Calculated properties

| crystal | system | functional | remark | effective coordination number of W | largest displacement of W from its ideal site [Å] | mean bond length of Mg [Å] | shortest bond of Mg [Å] | effective coordination number of Mg | largest displacement of Mg from its ideal site [Å] |
|---|---|---|---|---|---|---|---|---|---|
| (Mg + W)-doped rutile TiO₂ (16-f.u. cell, Ti sites substituted with 1 Mg and 1 W) | lowest-energy arrangement found, fully relaxed cell, Fmm2 | r²SCAN+rVV10 | not checked against measurements | 5.9 | 0.03 | 2.042 | 2.027 | 6 | 0.01 |